DFT results

compound; case; method; remark; ²⁹Si isotropic hyperfine coupling constant [MHz]; ²⁹Si dipolar hyperfine coupling T (A∥ = a_iso + 2T) [MHz]
Si; Na_i–Zn_Si center, charge 0, spin 1/2, about Cs symmetry, nucleus: Si with 4 Si at 2.35 to 2.36 Å, 6.05 Å from the atom with the most spin; HSE06 hybrid DFT; "probably depends on the cell's size; the isotropic part lacks core polarization"; -6.49; -3.56
4H-SiC; Mg_Si–B_C center, 4H polytype, charge -2, spin 1/2, on the quasi-cubic site of C and the quasi-cubic site of Si, about C3v symmetry, nucleus: Si with 1 B at 1.89 Å and 3 C at 1.89 to 1.92 Å, 1.89 Å from the atom with the most spin, mean of 3 alike; r²SCAN on HSE06 geometries; the isotropic part lacks core polarization; 29.2; 1.41